DFT (LDA) run on I-Cu2WS4 [I-42m], sheet, 3 layers finished: effective mass of electrons = 0.58 m₀
DFT (LDA) run on Sn2Si2SO7 [Cm] finished: effective mass of electrons = 0.29 m₀
DFT-PBEsol run on triclinic HfGeSi2N4O2 [P1] (remark: doubtful) finished: effective mass of electrons = 0.51 m₀
PBE+D3(BJ) run on monoclinic TlGa3Ge4Te4 [Cm], nanosheet, 1L finished: effective mass of electrons = 0.05 m₀
DFT-r2SCAN run on triclinic Mg7CdZn2S6Se4 [P1] finished: effective mass of electrons = 0.23 m₀
mBJ run on KLi4TaO5 [P-1] finished: effective mass of electrons = 3.99 m₀
WC run on monoclinic Sc3B2AlN6 [Cm] finished: effective mass of electrons = 0.65 m₀
TPSS run on triclinic SnSiGe2O8 [P-1] finished: effective mass of electrons = 0.23 m₀
DFT-PBE run on tetragonal Ba4Al2TaNbO12 [I4/mmm] (remark: doubtful) finished: effective mass of electrons = 0.44 m₀
DFT-PBE run on lanarkite-type lead oxymolybdate (remark: doubtful) finished: effective mass of electrons = 1.14 m₀
DFT-r2SCAN run on half-Heusler ScAuSn [F-43m] (remark: doubtful: the gap is so narrow that the bands may be inverted) finished: effective mass of electrons = 0.52 m₀
DFT-r2SCAN run on La2LuScO6 [Pm] finished: effective mass of electrons = 0.70 m₀
PBEsol+D3(BJ) run on monoclinic MgZnBr4 [C2/m] finished: effective mass of electrons = 0.32 m₀
DFT-PBE run on cubic K2MgZnF6 [Fm-3m] finished: effective mass of electrons = 0.53 m₀
PBE+D3(BJ) run on monoclinic Sn4S3Se5 [Pm], nanosheet, 1L (remark: doubtful) finished: effective mass of electrons = 0.35 m₀
PBE+D3(BJ) run on In3GaSe4 [Pm] (remark: doubtful: the gap is so narrow that the bands may be inverted) finished: effective mass of electrons = 0.07 m₀
rev-vdW-DF2 run on monoclinic Hf2ZrS2Se4 [Cm], nanosheet, 1L (remark: doubtful) finished: effective mass of electrons = 0.34 m₀
r2SCAN+D3(BJ) run on In3GaSe3S [Cm] finished: effective mass of electrons = 0.15 m₀
WC run on tetragonal Sr2HfTiO6 [I4/m] (remark: doubtful) finished: effective mass of electrons = 0.78 m₀
DFT (LDA) run on orthorhombic Sc2AlInN4 [Pmm2] finished: effective mass of electrons = 0.55 m₀
DFT (LDA) run on monoclinic germanium monoarsenide, nanosheet, 1L finished: effective mass of electrons = 0.15 m₀
DFT-PBE run on rhombohedral ScIn2GaO6 [R3] finished: effective mass of electrons = 0.27 m₀
AM05 run on orthorhombic Al2PAs [Pmn2_1] (remark: doubtful) finished: effective mass of electrons = 0.32 m₀
DFT-r2SCAN run on Sc4Au4SnGe3 [P-43m] finished: effective mass of electrons = 0.61 m₀